DFT results

formula  functional  remark  log10 of the forward rate constant in s⁻¹ (200 °C)  log10 of the forward rate constant in s⁻¹ (300 °C)  log10 of the forward rate constant in s⁻¹ (400 °C)  log10 of the backward rate constant in s⁻¹ (300 °C, per site at unit coverages)
decomposition of surface-bound SiH2F to surface-bound SiH2 and fluorine adatom on Mo(111)  harmonic transition-state theory on r²SCAN+rVV10//rev-vdW-DF2  the same calculation in rev-vdW-DF2 missed its lab check on barriers  8.2  9.1  9.7  7.4